{"formula": "Ba2TeO5", "sg": "P4/mmm, tetragonal", "xc": "a calculation of effective masses (r2SCAN on HSE06's structure, without spin-orbit coupling)", "mean hole mass [mₑ]": 2.52, "density-of-states mass of the electrons [mₑ]": 0.49, "electron mass in the lightest direction [mₑ]": 0.46, "electron mass in the heaviest direction [mₑ]": 0.56, "electrons' distance to the next band at their edge [eV]": 1.87, "density-of-states mass of the holes [mₑ]": 3.28}
{"formula": "Pt4Hg2Si", "sg": "P4/mmm, tetragonal", "xc": "r2SCAN", "logarithmic mean energy of the phonons that couple in r2SCAN [meV]": 9.6, "product of λ and the phonons' mean square energy [meV²]": 55}
{"formula": "LiLu2Al3C4", "sg": "Pm, monoclinic", "xc": "r2SCAN+rVV10", "volume [Å³ per atom]": 12}
{"formula": "SrGa2P2", "sg": "P63/mmc, hexagonal", "xc": "r2SCAN", "volume [Å³ per atom]": 22}
{"formula": "YZnGa", "sg": "P-6m2, hexagonal", "xc": "PBEsol", "resistivity at 300 K [μΩ cm]": 20}
{"formula": "HfBH", "sg": "R-3m, rhombohedral", "xc": "rev-vdW-DF2", "formation energy [eV per atom]": -0.8}
{"formula": "CsYO2", "sg": "P63/mmc, hexagonal", "xc": "HSE06", "volume [Å³ per atom]": 18}
{"formula": "Co2SbAs", "sg": "P-6m2", "xc": "r2SCAN", "spin polarisation of the current, negative for the minority spin [%]": 0.0, "lowest plasma frequency of any direction [eV]": 4.21, "highest plasma frequency of any direction [eV]": 5.93, "resistivity times mean free path [10⁻¹⁶ Ω m²]": 9.2, "resistivity times mean free path, along the best axis [10⁻¹⁶ Ω m²]": 7.7, "resistivity times mean free path, along the worst axis [10⁻¹⁶ Ω m²]": 15.1}